Simulation summary

r²SCAN+rVV10 on r²SCAN geometries run on C (Fd-3m), cleavage through a sheet of interstitial H in the (111) plane, 9.12 H per nm² or 1 per 2 primitive cells of the plane, neutral cell, cut between atomic planes 1.54 Å apart (remark: not checked against measurements; may depend on the slab's thickness; the guests' form in the crystal is probably only metastable; less certain, as the guest may lift the face's reconstruction) finished: segregation energy per H atom from the bulk to the relaxed fracture surface (negative for an embrittler) = -5.10 eV, relative change in relaxed work of separation with respect to the pure crystal = -88.2 %, energy per unit cross-sectional area to cleave into two relaxed surfaces = 1.002 J m⁻²